Calculated properties

Formula, Case, Functional, Remark, Result
InGaZnO4 in the amorphous state, "24 Ga atoms, non-defective cell, melt-quench realization 2", r2SCAN, such values missed their lab check; a learned potential made the glass, average magnitude of the ⁷¹Ga quadrupole coupling constant C_Q over all Ga atoms 17.9 MHz; ⁷¹Ga QCC C_Q (mean magnitude over the 17 atoms with oxygen coordination number 4) 18.1 MHz; ⁷¹Ga QCC C_Q (mean magnitude over the 7 atoms with oxygen coordination number 5) 17.4 MHz
a-InGaZnO (In:Ga:Zn = 2:1:1), "18 Ga atoms, non-defective cell, melt-quench realization 2", HSE06 on r2SCAN geometries, such values missed their lab check; a learned potential made the glass, average magnitude of the ⁷¹Ga quadrupole coupling constant C_Q over all Ga atoms 16.3 MHz; ⁷¹Ga QCC C_Q (mean magnitude over the 12 atoms with oxygen coordination number 4) 17.8 MHz; ⁷¹Ga QCC C_Q (mean magnitude over the 6 atoms with oxygen coordination number 5) 13.5 MHz